Compound  Symmetry  System  Method  Remark  Result
Rb3Mn2Pd2F12  Cm, No. 8  -  r²SCAN+U  -  magnetization M 0.5 μ_B/atom
Cs2Mn3Te4  Ibam, No. 72  -  r²SCAN+rVV10  -  calculated smallest direct band-gap energy E_g,dir 2.01 eV
PrIrPtB  P3212  no spin  GGA-PBE  4f levels left out  calculated electronic band gap 0.0 eV
NdHg  Pm-3m  -  r²SCAN  4f moments left out  maximum local moment m_max 0.23 Bohr magnetons; saturation magnetization 0.10 T; spin polarization ratio at the Fermi energy (absolute value) 49 %; energetic preference for ferromagnetism over the lowest-lying alternative ordering 25 meV per magnetic atom
LiEu2In  Fm-3m, No. 225  -  r²SCAN  -  shear modulus μ 16 GPa; E 40 GPa
RbBa2Nb3O10  P4/mmm, No. 123  -  r²SCAN  -  enthalpy of formation -3.0 eV atom⁻¹
NaLaOs4P4  Cmmm, No. 65  -  r²SCAN+rVV10  -  atomic volume 17 Å3/atom
Na6Si2O7  P1, No. 1  -  DFT-LDA  -  atomic volume 12 Å3/atom
LaBiMn2O6  R3  -  GGA-PBE  -  density 7.46 g/cm³; decomposition energy ΔE_d (compound minus competing phases) 68 meV per atom; E_coh 5.33 eV atom⁻¹; density of states at the Fermi level 0.12 per eV per atom
zinc-blende CdTe  -  -  r²SCAN+D3  -  magnetization M 0.0 μ_B/atom
BaSr2Sb2  P-3m1, No. 164  -  r²SCAN  -  enthalpy of formation -1.3 eV atom⁻¹
Mn3Sn  Pm-3m, No. 221  -  r²SCAN  -  enthalpy of formation -0.1 eV atom⁻¹